Simulation summary

| crystal | symmetry | case | theory | result |
|---|---|---|---|---|
| SrZnInAl2 | Imm2 | on the lattice of SrZnInGa2 | r2SCAN | electrical resistivity at 300 K 12.9 μΩ·cm |
| ZrTi$_{2}$Ni$_{3}$Si$_{3}$ | P3m1, no. 156 | (0001) biaxial strain, ε = -1.5% | HSE06 | calculated band-gap energy 0.93 eV |
| La$_{3}$In$_{2}$Ga | P$\bar{3}$m1, no. 164 | [11$\bar{2}$0] axis strained uniaxially by +1.5% | PBEsol | N(E) within ~0.2 eV of E$_{F}$ 0.633 states/eV per atom; ΔE vs. the undeformed cell 1.173 meV atom⁻¹; uniaxial stress (+ tensile, − compressive) 0.853 GPa |
| LaPdNi$_{4}$ | Cmmm, no. 65 | - | HSE06 | calculated band-gap energy 0.00 eV |
| ordered CdS0.2Se0.2Te0.6 | R3m | uniaxial [0001] strain of +1.6% | PBEsol | ΔE vs. the undeformed cell 1.381 meV atom⁻¹; uniaxial stress (+ tensile, − compressive) 0.901 GPa |
| ordered Si$_{0.5}$Ge$_{0.5}$ | Pmma, no. 51 | ε$_{biax}$ = +4.5% in the (010) plane, all other strains zero | PET-OMat-S (machine-learned potential) | ΔE vs. the undeformed cell 45.45 meV atom⁻¹; direction-averaged in-plane stress σ$_{ip}$ (positive for tension) 6.651 GPa |
| TaNb2C2 | R-3m | - | MACE-MPA-0 (machine-learned potential) | bulk modulus K 301 GPa |
| Ca$_{2}$PtSe | P4/mmm, no. 123 | - | DD-RSH-CAM | calculated direct band gap 1.673 eV |